Calculated properties

Task: estimate the DFT-r2SCAN result for Cs2ZrO3 (cesium zirconate) (Cmcm).
Answer: optical permittivity ε_opt 3.38

Q: What does DFT-r2SCAN give for SrPbO3 (strontium plumbate) (R3c)?
A: The optical permittivity ε_opt is 5.74, the frequency of the softest optical mode at the Brillouin-zone center is 102 cm^-1, the highest zone-centre phonon wavenumber with the longitudinal-optical (LO) correction is 616 cm^-1, the ω_min of the polar optical modes is 102 cm^-1 and the birefringence in the static limit is 1.38.

Q: What does DFT-r2SCAN give for Sr2YSbO6 (Fm-3m)?
A: The optical permittivity ε_opt is 3.67, the frequency of the softest optical mode at the Brillouin-zone center is -170 cm^-1 and the highest zone-centre phonon wavenumber with the longitudinal-optical (LO) correction is 819 cm^-1.

Q: What does DFT-r2SCAN give for Na3Sm2(BO3)3 (Ama2)?
A: The optical permittivity ε_opt is 3.00, the frequency of the softest optical mode at the Brillouin-zone center is 62 cm^-1, the highest zone-centre phonon wavenumber with the longitudinal-optical (LO) correction is 1399 cm^-1 and the average frequency of the IR-active modes is 111 cm^-1.

Task: estimate the DFT-r2SCAN result for AgBi2S3Br (P21/m).
Answer: optical permittivity ε_opt 9.99

Task: estimate the DFT-r2SCAN result for BaSnF4 (barium tetrafluorostannate) (P4/nmm).
Answer: optical permittivity ε_opt 3.10

Q: What does DFT-r2SCAN give for rocksalt sodium fluoride (Fm-3m)?
A: The optical permittivity ε_opt is 1.82.
In the lab, it shows an electronic permittivity of 1.74 (rocksalt, long-wavelength electronic).

Task: estimate the DFT-r2SCAN result for CuAl(SO4)2 (C2/m).
Answer: optical permittivity ε_opt 2.59, lowest optical phonon frequency 30 cm^-1, highest zone-centre phonon wavenumber with the longitudinal-optical (LO) correction 1281 cm^-1 and reciprocal effective permittivity for polarons (1/ε∞ − 1/ε0) 0.206